FeBr2(H2O)4⁺ (aq), octahedral sextet, five unpaired electrons
functional: ωB97M-V/SMD//B3LYP-D4 with no outer waters
Fe-Br bond order (Wiberg): 0.60
smallest WBI between Fe and a coordinated water molecule: 0.16
maximum Fe–OH₂ Wiberg bond index: 0.22